formula, case, method, remark, result
an adlayer of CH3O on Mo(111), 1.2 nm² cell, rev-vdW-DF2, the surface itself rearranges, "mean formation energy per adsorbate (11.6 per nm², against CH4(g), H2O(g) and H2(g)) 0.28 eV; mean formation energy per adsorbate (13.3 per nm², against CH4(g), H2O(g) and H2(g)) 0.60 eV"
an O vacancy holding two H in amorphous Ga2O3, -, HSE06 (relaxed in HSE06), a learned potential made the glass; not checked against measurements; the RPA puts such levels lower in energy, "standard deviation over sites of the transition level (+2/0) 0.08 eV; standard deviation over sites of the transition level (+2/0, after any downhill hop at each charge) 0.12 eV"
reaction Ru(PhEt)(chd)* → Ru(PhEt)* + chd* on Ru(0001) precovered with 5.0 O per nm², "1.59 nm² cell, PhEt: ethylbenzene, chd: 1,3-cyclohexadiene", RPBE//rev-vdW-DF2, the clean surface's value is doubtful; DFT didn't follow the whole path; it binds differently on the clean surface, "energy of the transition state less that on the clean surface, both relative to the gas 2.87 eV"
a-SiO2 with an OH site density of 4.1 sites/nm², "reaction O-H* + HfCp2Me2 → O-Hf(C5H5)2Me* + CH4 (HfCp2Me2 = bis(cyclopentadienyl)dimethylhafnium) at a full inhibitor layer of butylphosphonic acid (bound by BuPO3H2 + OH* → PC4H10O3* + H2O; 3.4 per nm²), less one molecule per cell,, supercell area of 1.45 nm²", optB88-vdW//r²SCAN+rVV10, not checked against measurements; a higher saddle may lie on the way; one patch of a glass that a learned potential made; the slab has a lower form, "transition-state energy (relative to the separated reactants) -0.34 eV; activation barrier (from the adsorbed state) 0.80 eV; shift of the transition-state energy by the inhibitor (inhibited less uninhibited surface, each at its best site) 0.72 eV"
electron-impact cracking of WSCl4 gas to WSCl3⁺ + Cl + 2e⁻, -, B2GP-PLYP-D3(BJ)//ωB97X-D3(BJ), not checked against measurements, thermochemical threshold energy at 0 K 10.56 eV
4H-silicon carbide, "substitutional boron impurity at the carbon site complexed with oxygen in an interstitial position, 4H polytype, charge +1, Cs symmetry, local vibrational mode: the 2nd highest of 4, an asymmetric Si-B-Si stretch", DFT (r2SCAN), -, isotope shift of the harmonic wavenumber (¹⁰B in place of ¹¹B at the defect's B) 37.6 cm-1
gas-phase reaction MoH2Cp2 + C6H5OH → MoH(OC6H5)Cp2 + H2, "second reactant: a molecular model of a phenolic hydroxyl; surface modeled: an oxidised carbon mask, or a resist", transition-state theory with Eckart tunneling on ωB97M-V//ωB97X-D3(BJ), not checked against measurements, "log10 of the reaction probability per collision (100 °C, high-pressure limit) -29.6; log10 of the reaction probability per collision (200 °C, high-pressure limit) -24.5; log10 of the reaction probability per collision (300 °C, high-pressure limit) -21.3; log10 of the reaction probability per collision (400 °C, high-pressure limit) -18.9"
gas-phase reaction TaF4(OiPr) → TaF3(OiPr) + F, -, a collision-limit estimate on ωB97M(2)//PBE0-D3(BJ), not checked against measurements, log10 of an upper bound on the high-pressure rate constant in s⁻¹ (200 °C) -47.1; log10 of an upper bound on the high-pressure rate constant in s⁻¹ (300 °C) -35.9; log10 of an upper bound on the high-pressure rate constant in s⁻¹ (400 °C) -28.0
isolated system of one neutral aluminum atom and one neutral iridium atom, "lowest electronic state found, relative to the separated-atom limit", scalar-relativistic PBE0, not checked against measurements, interaction energy (0.6 Å apart) 795.6 eV; interaction energy (0.7 Å apart) 469.1 eV; interaction energy (0.8 Å apart) 288.1 eV
surface reaction CH3CHCH* → CH2CHCH* + H* on the Ni-terminated δ-Ni2Si(100) surface (axes b < a < c), -, harmonic transition-state theory on r²SCAN+rVV10//rev-vdW-DF2, the same calculation in rev-vdW-DF2 missed its lab check on barriers, "log10 of the forward rate constant in s⁻¹ (200 °C) 5.4; log10 of the forward rate constant in s⁻¹ (300 °C) 6.6; log10 of the forward rate constant in s⁻¹ (400 °C) 7.4; log10 of the backward rate constant in s⁻¹ (300 °C, per site at unit coverages) 9.0"
formation of PtH(SiH3)(CH3)2(CO)2 from Pt(CH3)2(CO)2 and SiH4 by gas-phase oxidative addition, -, ωB97X-D3(BJ), -, reaction entropy at 298 K and 1 bar -145.1 J/(mol K); zero-point contribution to the reaction enthalpy 9.2 kJ/mol
monoclinic zirconium dioxide, "substitutional tellurium impurity at the oxygen site, on O bonded to 3 Zr at 2.09 Å on average, magnetization 1 μB per cell at charge +1 and 0 μB per cell at charge 0", DFT (r2SCAN), it has rearranged away from the named sites; one charge is never the lowest (negative U); the host also self-traps holes; such energies were too low in their lab check, vertical emission energy if radiative (hole capture at charge 0) 1.10 eV; vertical photoionization energy (hole release from charge +1) 2.99 eV